According to LDA, AgPAsN [P1, triclinic] (remark: doubtful: it includes the strain energy of another functional's geometry) has an energy relative to the I212121 order of 56.58 meV/atom. At the HSE06 level, PbMg7S6Se2 [P3m1, trigonal] (remark: doubtful) shows a hole mass (harmonic mean over directions) of 5.635 m_e. According to r²SCAN, Cu2CoAlO4 [P-3m1, trigonal] has a density of 5.831 g/cm³, a mean distance to the nearest neighbour of 1.863 Å, a lattice constant a of 2.839 Å, a lattice constant c of 11.30 Å and a mean distance from the Co site to its 6 nearest neighbours of 1.908 Å. At the PET-OMat-S (machine-learned potential) level, MoFe2Ge [Ama2, orthorhombic] shows a lowest optical phonon at the zone centre (negative if imaginary) of 106.2 cm⁻¹. According to OFR2, Nb2SeS [Pmm2, orthorhombic] (Pmm2 configuration, 25% heteroatomic pairs) has a density of states within about 0.4 eV of the Fermi level of 0.676 states/eV per atom. According to GGA-PBEsol, Mn3WO6 [R-3, rhombohedral] (-1.5% uniaxial strain parallel to [11-20]) (remark: not the ground state) has a calculated band gap of 0.3 eV. According to GGA-PBEsol, Pt6Ni5Si [Cmmm, orthorhombic] has a volume of 13 Å³ per atom. According to r²SCAN, AgCu2O4 [Imma, orthorhombic] (remark: doubtful: two programs disagree under PBEsol) has a lattice constant a of 5.985 Å. According to PET-OMat-S (machine-learned potential), LiZr2Mo [P4/mmm, tetragonal] has a shear modulus (Hill average) of 22.15 GPa, a Young's modulus (Hill average) of 58.92 GPa, an elastic constant C11 of 153.1 GPa, an elastic constant C12 of 56.67 GPa, an elastic constant C13 of 42.28 GPa and an elastic constant C33 of 45.26 GPa. According to GGA-PBEsol, Ag2Zn2F7 [C2/m, monoclinic] has a lowest optical phonon at the zone centre (negative if imaginary) of 56.12 cm⁻¹. According to vdW-DF3-opt1, CdO [Fm-3m] (+2% biaxial strain in the (001) plane) has a density of states within about 0.2 eV of the Fermi level of 0.189 states/eV per atom and a mean Fermi velocity of 2.334 10⁵ m/s. At the r²SCAN level, PdNi2Si2 [I4/mmm, tetragonal] (pressurized to 4 GPa) shows a volume of 13 Å³ per atom. According to BLYP, Ca2MgS3 [P-3m1] has a calculated smallest direct gap of 3.469 eV. At the PET-OMat-S (machine-learned potential) level, Pb3Mg3SSe5 [P3m1, trigonal] shows a shear modulus (Hill average) of 29.17 GPa, a Young's modulus (Hill average) of 74.04 GPa, an elastic constant C11 of 84.51 GPa, an elastic constant C12 of 33.71 GPa, an elastic constant C13 of 37.70 GPa and an elastic constant C33 of 94.59 GPa. According to r²SCAN, BaSrNi2Zn2Ge4 [C222, orthorhombic] (pressurized to 12 GPa) has a volume of 17 Å³ per atom. At the PBE0 level, Na2Li2MgZnTe4 [Cm, monoclinic] (+1.2% uniaxial strain parallel to [010]) shows a calculated band gap of 2.6 eV. At the PET-OMat-S (machine-learned potential) level, Nb5WSi4 [P4/mmm, tetragonal] shows an energy of formation of -0.2 eV per atom. At the SCAN level, KCrOsO6 [P312, trigonal] shows a volume of 15 Å³ per atom. According to GLLB-SC, MgBH5 [C2/c] has a mean electron mass of 0.69 electron masses. At the vdW-DF-C09 level, Li7TaO6 [R3, rhombohedral] shows a calculated band gap of 4.4 eV. According to r²SCAN, RaMgBiH [P3m1] has an energy of formation of -0.7 eV per atom. At the rSCAN level, Sc2S2Te [Immm, orthorhombic] shows a hole mass (harmonic mean over directions) of 0.288 m_e. At the MACE-MPA-0 (machine-learned potential) level, CoNi2Rh3Al6 [Pm, monoclinic] shows a lowest optical phonon at the zone centre (negative if imaginary) of 106.4 cm⁻¹. According to GGA-PBEsol, Hf2V3Co [R-3m, rhombohedral] has an energy of formation of -0.2 eV per atom. According to MACE-MPA-0 (machine-learned potential), Pt2CoAl3 [P4/mmm] has a bulk modulus of 205 GPa. At the mTASK level, CsO2Cl [Cmcm, orthorhombic] (under biaxial strain of -3% in the (100) plane) shows a calculated band gap of 4.6 eV. At the HSE06 level, Mg3CdS4 [P-43m] shows a calculated band gap of 3.8 eV. According to HSE03, K2SnI6 [P21/c] has a calculated band gap of 1.5 eV. According to PET-OMat-S (machine-learned potential), FeCoNi [Pnma, orthorhombic] (remark: without LO-TO splitting) has a top optical phonon of 291 cm⁻¹. At the HSE06+BSE level, CsSrCO3F [P-6m2, hexagonal] (under biaxial strain of -3% in the (11-20) plane) shows a binding energy of the lowest direct exciton of 1.930 eV and a refractive index at 589 nm with excitons of 1.705. According to GGA-PBEsol, In2B2Al3Sb7 [R3m, rhombohedral] has an energy of formation of 0.2 eV per atom. At the optB88-vdW level, Rb4HfS4 [I-42m] (at 2 GPa) shows a calculated band gap of 2.4 eV.